First-principles data

formula  functional  remark  result
gas-phase oxidative addition WCp2 + SiH4 → WH(SiH3)Cp2  transition-state theory with Eckart tunneling on ωB97M-V//ωB97X-D3(BJ)  this method missed its lab check on rates; spin-contaminated; needs a change of spin, so may be far slower; may be far slower at low pressure; strong spin-orbit coupling is left out  common logarithm of the limiting high-pressure second-order rate constant in cm³/(molecule·s) at 100 °C via the singlet pathway -17.8; common logarithm of the limiting high-pressure second-order rate constant in cm³/(molecule·s) at 200 °C via the singlet pathway -16.8; common logarithm of the limiting high-pressure second-order rate constant in cm³/(molecule·s) at 300 °C via the singlet pathway -16.1; common logarithm of the limiting high-pressure second-order rate constant in cm³/(molecule·s) at 400 °C via the singlet pathway -15.6
vapor-phase conversion of NbBr₅ to Nb(N(CH₃)₂)Br₄ by ligand exchange with SiH₃N(CH₃)₂ (byproduct SiH₃Br)  transition-state theory with Eckart tunneling on ωB97M-V//ωB97X-D3(BJ)  not checked against measurements  log₁₀[k_∞(100 °C)/(cm³ molec⁻¹ s⁻¹)] -20.3; log₁₀[k_∞(200 °C)/(cm³ molec⁻¹ s⁻¹)] -19.5; log₁₀[k_∞(300 °C)/(cm³ molec⁻¹ s⁻¹)] -19.0; log₁₀[k_∞(400 °C)/(cm³ molec⁻¹ s⁻¹)] -18.5